We ran r2SCAN meta-GGA on LuY4Co4Al3 (Pmc2_1) and found that its volume per atom is 19.4 A^3/atom.

We ran r²SCAN+rVV10 on MgSi4C4O (R3m) and found that its volume per atom is 10.2 A^3/atom.

We ran r2SCAN meta-GGA on V2Ru3Te (I4/mmm) and found that its net spin moment is 0.00 Bohr magnetons per atom.

We ran r2SCAN meta-GGA on ScInO3 (Ibca) and found that its bulk modulus K is 177 GPa.

We ran r²SCAN+rVV10 on Pb2Sc5Hf2N6 (P6_3/mmc) and found that its volume per atom is 14.3 A^3/atom.

When Zn14InGa3O20 (P2/m) (temperature: 1000, phases: crystal) is calculated with r2SCAN meta-GGA, the volume of the crystal at 1000 K from ab initio molecular dynamics is 11.85 A^3/atom.

When ZrVZn4 (F-43m) is calculated with r2SCAN meta-GGA, the bulk modulus K is 116 GPa.

When MgThN2 (R-3m) is calculated with HSE06 hybrid DFT, the computed band gap is 2.42 eV.